At the RPBE on r2SCAN geometries level, Rh dissolved in TiSi in Pnma, no. 62 (chemical potentials bounded by the elemental phases or spontaneous vacancy formation, competing compounds not considered) (remark: the same calculation in r2SCAN missed its lab check; this route is in doubt) shows a Q (V_Si mechanism, equilibrium, Ti-rich, from the most stable site) of 2.90 eV and an activation energy for Si-vacancy-mediated diffusion at equilibrium under Si-rich conditions, referenced to the most stable site of 5.46 eV. According to r2SCAN+rVV10, a C atom (bonded to 2 O and C) of intact adsorbed acetic acid on clean (101) face of TiO2 in the anatase structure (at a coverage of 0.86/nm²) has a smallest bond length d(C–O) of 1.24 Å, a maximum bond distance r_max(C–O) of 1.30 Å, a bond length d(C-C) of 1.49 Å and a vertical position with respect to the top non-H surface atom prior to adsorption of 2.0 Å. According to r2SCAN ΔSCF on r2SCAN+rVV10 geometries, a C atom (in C14H17Ru; bonded to H, 2 C and Ru, and to Ru of the surface) of the adsorbed product of the step Ru(EtCp)2 → C14H17Ru* + H* (Ru(EtCp)2 dissociates at a C-H bond of an ethyl's CH3) on (2×2)-O/Ru(0001) (0.25 ML, hcp hollow) (at a coverage of 0.99/nm²) (remark: not checked against measurements; the product may have lower forms) has a core-level C 1s binding-energy shift (relative to C bonded to H, 2 C and Ru in gaseous Ru(EtCp)2, the lower in binding energy of 2 such, after adding the adsorbate-free surface's work function) of -0.13 eV, an initial-state part of the C 1s shift (relative to C bonded to H, 2 C and Ru in gaseous Ru(EtCp)2, the lower in binding energy of 2 such, after adding the adsorbate-free surface's work function) of 1.81 eV and a final-state (screening) part of the C 1s shift (relative to C bonded to H, 2 C and Ru in gaseous Ru(EtCp)2, the lower in binding energy of 2 such, after adding the adsorbate-free surface's work function) of -1.94 eV. According to r2SCAN+rVV10, an S atom (bonded to H and C, and to 2 Pd of the surface) of intact adsorbed EtSH on bare Pd(111) (coverage 0.95 per nm²) has a S–H bond length of 1.36 Å, a S–C bond length of 1.84 Å, a shortest S(adsorbate)–Pd(surface) bond length of 2.27 Å, a length of the longest bond from sulfur to surface palladium of 2.31 Å and a vertical position with respect to the top non-H surface atom prior to adsorption of 1.8 Å. At the LC-ωPBE-D3(BJ)/SMD//B3LYP-D4 level, the transformation of Si(CH3)2(CH2Cl)(OSiH3) + H3PO4 into Si(CH3)2(CH2Cl)(OP(O)(OH)2) + SiH3(OH) with H2O as the solvent (1 M undissociated species in pure water, implicit solvent only) (remark: checked against only a few measurements) shows a Gibbs free energy of reaction at 25 °C of 2.3 kJ/mol. According to r2SCAN+rVV10, the reaction Si-N + CH3OH → Si-OCH3 + H-N of one molecule with one Si-N bond in amorphous Si2N2O (at one 1.74 Å bond picked for a low product, with the attacked Si bonded to 1 O and 3 N, and the leaving N to 3 Si at angles of 115° and 121° to the bond) (remark: a learned potential made the glass; other bonds change too) has a ZPE correction to the energy of the unreacted molecule next to the bond (relative to the free gas and bare glass) of 0.14 eV. According to ωB97M-V/SMD//B3LYP-D4, the reaction SiF3-OH + H3PO4 + H3O⁺ (Si–O cleavage, aq) (1 M pre-complexed etchant, +3 explicit H2O, associative route) (remark: this method missed its lab check) has a ΔG‡(25 °C, largest rise from reactants or any earlier minimum) of 58.3 kJ/mol and a per-bond log10 TST rate (rate in s⁻¹) for 1 M preassociated etchant at T = 25 °C of 2.6. At the rev-vdW-DF2//r2SCAN+rVV10 level, the reaction ZnBr* + F* → ZnFBr(g) at the added Zn atom (originally bonded to 5 F) on ZnF2(110) with one added ZnF2 unit (1.65 nm² cell) (remark: not checked against measurements) shows a desorption energy (E_des) of the etch product of 1.60 eV. According to r2SCAN on HSE06 geometries, a pair made of Si on the Zr site and an O-site vacancy (Si_Zr–V_O) in baddeleyite (ZrO2) (charge +1, spin 1/2, on the O site with 3 Zr at a mean 2.09 Å, about C1 symmetry, nucleus: Zr with 6 O at 2.03 to 2.29 Å, with the most spin) (remark: this charge is never the stable one) has a ∫(ρ↑ − ρ↓) dV over the atom's Voronoi cell of 0.326 electrons. According to PBE0-D3(BJ) on r2SCAN+rVV10 geometries, one CH4 molecule in TiSi2O6 in the amorphous state (most stable location in one simulation box, center-to-nearest-atom distance in undisturbed glass: 3.01 Å, shortest contact: H···O 2.42 Å) (remark: not checked against measurements; a learned potential made the glass) has a solution energy (relative to the free gas, negative if bound) of -0.33 eV. According to PBE0-D3(BJ)/SMD//B3LYP-D4, the aqueous cleavage of the Si-N bond of the silicon oxynitride cluster model Si(OSiH3)2(NH2)-NHSiH3 by HF with HCl (reactants plus 3 explicit H2O, preformed etchant complex conc. 1 M, associative mechanism, alt. to lowest path found) (remark: this method missed its lab check; ωB97M-V's Si-N barriers are far below those from measured etch rates) has a ΔG‡(25 °C, largest rise from reactants or any earlier minimum) of 45.1 kJ/mol. At the RPBE on r2SCAN+rVV10 geometries level, a short-circuited metal-insulator-metal stack (metal: W(110), insulator: wurtzite ZnO(0001)) (single domain, 8 cation planes thick, bcc W strained to the film's lattice) (remark: the same calculation in r2SCAN+rVV10 missed its lab check; an interface reacted; sensitive to the k-mesh; a band edge is near the Fermi level in r2SCAN+rVV10, so carriers may spill into the film; includes any change in the interface's bonding) shows an electron barrier with polarization pointing away from the electrode minus that with it pointing toward the electrode of -0.16 eV. At the rev-vdW-DF2 level, HfH(NH2)Cl adsorbed on the Hf/N-terminated HfN(100) surface shows a total net Bader charge summed over the adsorbate atoms of -0.49 e, a ΔΦ_ads at an area of 1.03 nm² per adsorbate of 0.13 eV and a highest harmonic vibrational frequency of the adsorbate of 3407 cm-1. At the ωB97X-D3(BJ) level, the reactant complex of the gas-phase addition W((CH3)3CN)2(N(CH3)2)2 + N2H4 → W((CH3)3CNH)((CH3)3CN)(N(CH3)2)2(NH2NH) (2S+1 = 1) shows a H–N distance (bond broken in the reaction) of 1.02 Å, a H-N Mayer bond order (bond broken by the reaction) of 0.95, a r(W–N) for the bond made in the reaction of 3.85 Å, a Mayer bond order for the tungsten–nitrogen bond established in the course of the reaction of 0.04, a r(H–N) for the bond made in the reaction of 2.56 Å and a Mayer bond order for the hydrogen–nitrogen bond established in the course of the reaction of 0.00. At the r2SCAN+rVV10//rev-vdW-DF2 level, the reaction MoO(OH)Br2* → MoO2Br2* + H* on Si-terminated Mo5Si3(110) (remark: this method puts whole depositions too far uphill) shows an energy change of the surface reaction, each species adsorbed on its own of 0.10 eV. According to PBEsol, the band of the umbrella of CH3 bonded to O (one mode per cell) at the reacting site before the step OMe* + H* → MeOH (earlier: MeOH dissociates at a bond to H) on bare Mo(110) (1.1 nm² cell) (remark: not checked against measurements) has an infrared band strength per cell for out-of-plane polarisation of 5.5 km/mol. At the RPBE//rev-vdW-DF2 level, the reaction Ni(CH2CHCH2)(Cp)* → Ni(CH2CHCH)(Cp)* + H* on Ni-terminated δ-Ni2Si(100) (axes b < a < c) precovered with 3.8 Cl per nm² (1.05 nm² cell) (remark: the barrier may be too high, as the path starts above the reactants' lowest state; the layer rearranges into a higher form than its reference, and a lower one may exist; it binds differently on the clean surface) shows a ΔEa,app (covered − clean), with gas-phase reference states of 1.26 eV. At the r2SCAN+rVV10//rev-vdW-DF2 level, the reaction Ir(cod)(Cp)* → Ir(Cp)* + cod* on Ir(111) precovered with 7.4 O per nm² (1.61 nm² cell, cod: 1,5-cyclooctadiene) (remark: the same calculation in rev-vdW-DF2 missed its lab check on clean surfaces' barriers; DFT didn't follow the whole path; the clean surface's value is doubtful) shows a ΔEa,app (covered − clean), with gas-phase reference states of -0.44 eV. At the r2SCAN+rVV10//rev-vdW-DF2 level, SiH4 adsorbed on Si-terminated IrSi(011) (axes b < a < c) precovered with 4.4 PF3 per nm² (supercell area of 1.57 nm²) (remark: the same calculation in rev-vdW-DF2 missed its lab check on clean surfaces) shows an adsorption energy, with more negative values meaning stronger binding of -0.26 eV. According to r²SCAN, Ag on the In site (Ag_In) in bixbyite In2O3 in Ia-3, no. 206 (In site type: 6 × O at mean 2.18 Å, spin polarization 1 μB at q = +1 and 0 μB at q = 0, metastable minimum used for q = 0) (remark: a lower electronic state was found; such values missed their lab check) has a reorganisation energy λ for q = +1, starting at the q = 0 equilibrium geometry of 0.69 eV, a Huang–Rhys factor in charge state +1, starting from the geometry of charge state 0 of 18, an effective vibrational energy ħΩ of the charge +1 state along the +1/0 configuration coordinate of 32 meV, a reorganisation energy λ for q = 0, starting at the q = +1 equilibrium geometry of 0.79 eV, a Huang–Rhys factor in charge state 0, starting from the geometry of charge state +1 of 22 and an effective vibrational energy ħΩ of the charge 0 state along the +1/0 configuration coordinate of 29 meV. According to r²SCAN, diffusion of the Ti_Nb-V_Nb complex in body-centered cubic Nb (path: the lowest for long-range travel) (remark: a rival form or path lies close; an unconfirmed saddle; the same calculation in PBEsol missed its lab check) has a pressure derivative of the migration barrier, dE_m/dP of -0.6 Å^3, a lowest slope of migration energy vs. tensile biaxial strain in the (110) plane among hop orientations of -74 meV/%, a biaxial strain sensitivity of the activation energy for migration, (110) plane, tension positive, signed maximum over orientations of 73 meV/%, a minimum strain derivative of the migration barrier over orientations, uniaxial stress along [100] (tensile strain positive) of -2 meV/% and a largest (most positive) strain coefficient of the migration energy among orientations, under uniaxial tension along [100] of 4 meV/%. According to r2SCAN+rVV10, a C atom (in C8H20N2OTa; bonded to N and 3 C) of the adsorbed product of the step O-Ta(NtBu)(NEt2)2* + H2O → O-Ta(NtBu)(NEt2)(OH)* + HNEt2 (earlier: Ta(NtBu)(NEt2)3 binds at O-H and loses NEt2 as HNEt2) on amorphous InGaZnO4 bearing 6.9 OH groups per square nanometer (at a coverage of 0.86/nm²) (remark: one small patch, and a learned potential made the glass; the surface is metastable, as it has a lower form; the product may have lower forms) has a C–N bond length of 1.43 Å, a bond length d(C-C) of 1.53 Å and a vertical position with respect to the top non-H surface atom prior to adsorption of 1.8 Å. According to rev-vdW-DF2, an ordered monolayer of the amine C12H27N (R-NH2 → RNH2*, R = dodecyl) on unmodified aluminum (111) (surface density 3.63 molecules per nm², 1 in each cell) (remark: this kind of calculation missed its lab check) has a monolayer height, measured from the uncoated surface's highest atom to the molecules' highest atom with H omitted of 12.3 Å. According to LAK on r2SCAN geometries, an H atom (of a hydroxyl; nearest O at 1.004 and 1.64 Å; its O has Ga at 1.94 Å (which has 4 O), In at 2.28 Å (6 O), In at 2.40 Å (4 O)) at interstitial H (charge -1; as a hydroxyl; nearest metals Ga at 2.3 Å, Ga at 2.6 Å, In at 2.6 Å, Ga at 2.6 Å and In at 2.7 Å) in a-InGaO (In:Ga = 1:1) (remark: such values missed their lab check, which had only other elements; a learned potential made the glass; metals trap two of the electrons, and in HSE06 such forms are almost never as stable as charge +1; includes a lasting rearrangement of the glass) has a ²H C_Q of 0.177 MHz and an electric field gradient asymmetry parameter of 0.07.